crystal; case; method; remark; result
surface step SiH3Cl* → SiH3* + Cl* on the Ni termination of δ-Ni2Si(100) (cell axes b < a < c) covered beforehand with 2.9 PF3 per nm²; 1.05 nm² surface supercell; harmonic transition-state theory on RPBE//rev-vdW-DF2; "the layer rearranges into a higher form than its reference, and a lower one may exist; the barrier may be too high, as the path starts above the reactants' lowest state"; 300 °C reverse rate constant per site at unit coverages, log10(k/s⁻¹) 4.1
reaction Ir(C2H4)2(acac)* + O* → Ir(C2H4)2* + CH3C(O)2CHC(CH3)O* on Ir(100); acac: acetylacetonate; harmonic transition-state theory on r2SCAN+rVV10//rev-vdW-DF2; "the same calculation in rev-vdW-DF2 missed its lab check on barriers; a bond is so stretched that an adsorbate may be little more than its pieces; the path may rise further; only an estimate, as no saddle converged"; 300 °C reverse rate constant per site at unit coverages, log10(k/s⁻¹) -2.6
reaction AlH(CH3)2I(a) + Cu(a) → Al(CH3)2I(a) + CuH(a) on Al/Cu-terminated (101) θ-CuAl2; -; harmonic transition-state theory on r2SCAN+rVV10//rev-vdW-DF2; "the same calculation in rev-vdW-DF2 missed its lab check on barriers; an adsorbate has partly split; further bonds break past the saddle"; 300 °C reverse rate constant per site at unit coverages, log10(k/s⁻¹) 11.8
SiH3F(a) → SiH2F(a) + H(a) on CoSi2(110)-Co/Si; -; harmonic transition-state theory on optB88-vdW//rev-vdW-DF2; "the same calculation in rev-vdW-DF2 missed its lab check on barriers; it probably has a faster way to split; a reactant or product has no intact minimum"; 300 °C reverse rate constant per site at unit coverages, log10(k/s⁻¹) 2.8
the reaction Al(C2H5)(Cp)* → Al(C2H5)* + (Cp)* on Al-terminated Ni2Al3(10-11); -; harmonic transition-state theory on r2SCAN+rVV10//rev-vdW-DF2; "the same calculation in rev-vdW-DF2 missed its lab check on barriers; the saddle has no imaginary mode on a rigid slab"; 300 °C reverse rate constant per site at unit coverages, log10(k/s⁻¹) 6.8
reaction AlCl* → Al* + Cl* on Al/Rh-terminated RhAl(110) precovered with 4.9 AlCl per nm²; 1.01 nm² surface supercell; harmonic transition-state theory on r2SCAN+rVV10//rev-vdW-DF2; "the same calculation in rev-vdW-DF2 missed its lab check on clean surfaces' barriers; an adsorbed state may be short-lived; the barrier may be too high, as the path starts above the reactants' lowest state"; 300 °C reverse rate constant per site at unit coverages, log10(k/s⁻¹) 8.0
acac-release step BH2OC(CH3)(CHC(CH3)(O))* ⟶ acac* + BH2* at the Rh(100) surface; acac: acetylacetonate; harmonic transition-state theory on rev-vdW-DF2; "this method missed its lab check on barriers; further bonds break past the saddle"; "300 °C reverse rate constant per site at unit coverages, log10(k/s⁻¹) 0.8; log10 of the reaction probability per incident gas molecule at 300 °C 0.0"
Si3H8* dissociation to SiH3SiH2* and SiH3* on Si-precovered, Si-terminated Mo3Si(110) (8.9 added atoms/nm²); 1.35 nm² surface supercell; harmonic transition-state theory on RPBE//rev-vdW-DF2; -; "300 °C reverse rate constant per site at unit coverages, log10(k/s⁻¹) -5.9; log10 of the reaction probability per incident gas molecule at 300 °C -15.3"
Co(N,N,N',N'-tetramethylethylenediamine)Cl2* + Al* → Co(N,N,N',N'-tetramethylethylenediamine)Cl* + AlCl* on Co(0001); tmeda: tetramethylethylenediamine; harmonic transition-state theory on rev-vdW-DF2; "this method missed its lab check on barriers; a pose with a barely broken bond is lower; only an estimate, as no saddle converged"; 300 °C reverse rate constant per site at unit coverages, log10(k/s⁻¹) 7.8
reaction Ru(PhEt)(chd)* → Ru(PhEt)* + chd* on Ru(10-15); PhEt: ethylbenzene, chd: 1,3-cyclohexadiene; harmonic transition-state theory on RPBE//rev-vdW-DF2; an adsorbate's ring lies on the surface, and has nearly left its metal; 300 °C reverse rate constant per site at unit coverages, log10(k/s⁻¹) -0.2
reaction Mo(PhMe)2* + O* → Mo(PhMe)* + cyclo[C(CH3)(O)CHCHCHCHCH]* on Mo(110); -; harmonic transition-state theory on RPBE//rev-vdW-DF2; "an adsorbate's ring lies on the surface, and has nearly left its metal; the path may rise further; only an estimate, as no saddle converged"; 300 °C reverse rate constant per site at unit coverages, log10(k/s⁻¹) -0.1
reaction Si2H6* → 2 SiH3* on Ru/Si-terminated CsCl-type RuSi(110) precovered with 2.1 tmm per nm²; 0.97 nm² cell, tmm: trimethylenemethane; harmonic transition-state theory on optB88-vdW//rev-vdW-DF2; the same calculation in rev-vdW-DF2 missed its lab check on clean surfaces' barriers; "300 °C reverse rate constant per site at unit coverages, log10(k/s⁻¹) 2.6; log₁₀ of the reaction probability per gas-surface collision at 300 °C, without blocking by the layer 0.0"
the reaction CCN* → CN* + C* on Al/Co-terminated CoAl(110); -; harmonic transition-state theory on optB88-vdW//rev-vdW-DF2; the same calculation in rev-vdW-DF2 missed its lab check on barriers; 300 °C reverse rate constant per site at unit coverages, log10(k/s⁻¹) -2.4
dissociation of Si3H8* into SiH3SiHSiH3* and H* on the Si-terminated (112) surface of tetragonal WSi2 precovered with 9.6 Si/nm²; 1.24 nm² surface supercell; harmonic transition-state theory on r2SCAN+rVV10//rev-vdW-DF2; "the same calculation in rev-vdW-DF2 missed its lab check on clean surfaces' barriers; the surface itself rearranges"; 300 °C reverse rate constant per site at unit coverages, log10(k/s⁻¹) -1.6
elementary step Al(CH3)3* → Al(CH3)2* + CH3* on NiAl(110) (Al/Ni termination) precovered with 7.5 CH3 per nm²; 0.94 nm² surface supercell; harmonic transition-state theory on r2SCAN+rVV10//rev-vdW-DF2; "the same calculation in rev-vdW-DF2 missed its lab check on clean surfaces' barriers; the layer rearranges into a higher form than its reference, and a lower one may exist; an adsorbed state may be short-lived; the layer rearranges into a lower form than its reference; the layer has a lower arrangement that the search missed; the barrier may be too high, as the path starts above the reactants' lowest state; the saddle has no imaginary mode on a rigid slab"; 300 °C reverse rate constant per site at unit coverages, log10(k/s⁻¹) 3.1
dissociation of adsorbed Si2H6 into 2 SiH3* on Co/Si-terminated CoSi(100) precovered with 3.4 CO nm⁻²; 1.17 nm² surface supercell; harmonic transition-state theory on RPBE//rev-vdW-DF2; -; "300 °C reverse rate constant per site at unit coverages, log10(k/s⁻¹) 5.2; log₁₀ of the reaction probability per gas-surface collision at 300 °C, without blocking by the layer -0.1"
AlH(CH3)2* → AlH(CH3)* + CH3* on Cl-precovered (7.8 nm⁻²) Al/Ir-terminated IrAl(110); 1.02 nm² surface supercell; harmonic transition-state theory on r2SCAN+rVV10//rev-vdW-DF2; "the same calculation in rev-vdW-DF2 missed its lab check on clean surfaces' barriers; the layer rearranges into a higher form than its reference, and a lower one may exist; the saddle has no imaginary mode on a rigid slab; the surface itself rearranges; the barrier may be too low, as DFT didn't follow the whole path"; 300 °C reverse rate constant per site at unit coverages, log10(k/s⁻¹) 4.4
*Mo(C6H6)2(NH3) → *Mo(C6H6)2 + *NH3 on β-Mo2N(001) (Mo/N-terminated); -; harmonic transition-state theory on r2SCAN+rVV10//rev-vdW-DF2; "the same calculation in rev-vdW-DF2 missed its lab check on barriers; an adsorbed state has a lower form, perhaps behind a barrier; the program warned about an electronic state; a lower minimum than the products' lies just after the saddle; no saddle, as the path falls straight to the products"; 300 °C reverse rate constant per site at unit coverages, log10(k/s⁻¹) 13.1
the reaction Ta(NH)I4* + H* → Ta(NH)I3* + HI* on N-terminated ε-TaN(10-11); -; harmonic transition-state theory on rev-vdW-DF2; "this method missed its lab check on barriers; a pose with a barely broken bond is lower; a much lower path may exist"; 300 °C reverse rate constant per site at unit coverages, log10(k/s⁻¹) 6.6
reaction Ti(CH3)2Cp2* + H* → Ti(CH3)Cp2* + CH4* on Si/Ti-terminated C54-TiSi2(131) (axes a < b < c); -; harmonic transition-state theory on r2SCAN+rVV10//rev-vdW-DF2; "the same calculation in rev-vdW-DF2 missed its lab check on barriers; an adsorbate's ring lies on the surface, and has nearly left its metal; only an estimate, as no saddle converged"; 300 °C reverse rate constant per site at unit coverages, log10(k/s⁻¹) -6.0
reaction SiH3CH3* → CH3* + SiH3* on Si-terminated tetragonal MoSi2(112) precovered with 6.5 CH3 per nm²; 1.24 nm² surface supercell; harmonic transition-state theory on r2SCAN+rVV10//rev-vdW-DF2; "the same calculation in rev-vdW-DF2 missed its lab check on clean surfaces' barriers; the surface itself rearranges; the layer rearranges into a higher form than its reference, and a lower one may exist; the layer has a lower arrangement that the search missed; the barrier may be far too high, as the path may not begin at the reactant's lowest pose; counts from the reactant's rearranged layer; the top may be too high, as its layer is in a higher form than the reactant's; may include a further rebuilding of the surface"; 300 °C reverse rate constant per site at unit coverages, log10(k/s⁻¹) -7.3
reaction HfCpCl2* → HfCpCl* + Cl* on Si-terminated HfSi(210) (axes b < c < a); -; harmonic transition-state theory on RPBE//rev-vdW-DF2; a lower minimum than the products' lies just after the saddle; 300 °C reverse rate constant per site at unit coverages, log10(k/s⁻¹) 8.9
Me-amd release from adsorbed SiH3N(C(CH3)(NCH3))(CH3) to give adsorbed Me-amd and adsorbed SiH3 on Ni/Si-terminated NiSi(010) (axes b < a < c); Me-amd: N,N'-dimethylacetamidinate; harmonic transition-state theory on optB88-vdW//rev-vdW-DF2; "the same calculation in rev-vdW-DF2 missed its lab check on barriers; a pose with a barely broken bond is lower; it probably has a faster way to split"; 300 °C reverse rate constant per site at unit coverages, log10(k/s⁻¹) 0.5
SiH2Cl2* dissociation into SiH2Cl* and Cl* on Si-terminated NiSi2(111) with 15.6 preadsorbed Ni atoms per nm²; 1.15 nm² surface supercell; harmonic transition-state theory on r2SCAN+rVV10//rev-vdW-DF2; the same calculation in rev-vdW-DF2 missed its lab check on clean surfaces' barriers; "300 °C reverse rate constant per site at unit coverages, log10(k/s⁻¹) 8.8; log10 of the reaction probability per incident gas molecule at 300 °C 0.0"
TaF5* → TaF4* + F* on Si-terminated TaSi2(10-12) with 15.7 Si/nm² preadsorbed; 1.53 nm² surface supercell; harmonic transition-state theory on optB88-vdW//rev-vdW-DF2; "the same calculation in rev-vdW-DF2 missed its lab check on clean surfaces' barriers; the surface itself rearranges; the layer rearranges into a lower form than its reference; the layer has a lower arrangement that the search missed; the layer is metastable"; 300 °C reverse rate constant per site at unit coverages, log10(k/s⁻¹) 12.0
reaction HN(CH3)2* → N(CH3)2* + H* on Al-terminated γ-TiAl(110) precovered with 8.8 C per nm²; 1.37 nm² surface supercell; harmonic transition-state theory on rev-vdW-DF2; "this method missed its lab check on clean surfaces' barriers; the surface itself rearranges; the layer rearranges into a lower form than its reference; an adsorbed state may be short-lived; the layer has a lower arrangement that the search missed; counts from the reactant's rearranged layer; may include a further rebuilding of the surface; the layer is metastable"; 300 °C reverse rate constant per site at unit coverages, log10(k/s⁻¹) 2.4